DFT results

With DFT (r2SCAN), we obtain for hexagonal Y4MnOSe6 in P63mc, hexagonal an average electron effective mass of 3.60 m_0.
Calculations on triclinic C30H44N2O4 in P-1, triclinic with r²SCAN+rVV10 yield a ⟨q_Bader⟩(C) of 0.21 e, a ⟨q_Bader⟩(H) of 0.02 e, a ⟨q_Bader⟩(O) of -1.15 e and a ⟨q_Bader⟩(N) of -1.24 e.
Calculations on monoclinic Ca3Ni2Zn4 in C2/m, monoclinic with DFT (r2SCAN) yield a ρλ figure of merit along the worst transport axis of 16.7 ×10⁻¹⁶ Ω m².
With hybrid DFT (HSE06), we obtain for monoclinic SrHfV2O8 in C2/m, monoclinic a calculated direct band gap of 4.72 eV, a calculated band gap with SOC of 4.61 eV and a calculated E_g^dir (with SOC) of 4.72 eV.
With DFT (r2SCAN), we obtain for CaAuF6 in P-1 an electron density-of-states effective mass of 20 m_0, a N_c at 300 K of 2.2e+21 cm⁻³, an E(next same-spin CB) − E(lowest CB) of 0.39 eV, a hole effective mass of 2.7 m_0, a hole density-of-states effective mass of 17 m_0 and an effective density of states at the valence band edge at 300 K of 1.7e+21 cm⁻³.
With DFT (r2SCAN), we obtain for tetragonal ZrAg2Zn3 in P4/mmm, tetragonal an average QTAIM atomic volume of Zr of 16.7 Å³, an average QTAIM atomic volume of Ag of 18.1 Å³ and an average QTAIM atomic volume of Zn of 15.3 Å³.
Calculations on rhombohedral YRu2RhGa4 in R-3m, rhombohedral with DFT (r2SCAN) yield a Rh–Ga nearest-neighbor distance of 2.51 Å, a Ru–Ga nearest-neighbor distance of 2.52 Å and an Y–Ga nearest-neighbor distance of 2.97 Å.
With r²SCAN+rVV10 shifted to the HSE06 gap, we obtain for trigonal In2SeS in P3m1, trigonal a calculated optical absorption onset relative to E_g of 1.07 eV, a photon energy hν at the 10 per micron onset of direct absorption of 2.28 eV, an α at 589 nm (direct transitions only) of 0.96 per μm and an ideal solar cell efficiency for a 0.5 μm thick absorber with direct absorption only of 8.4 %.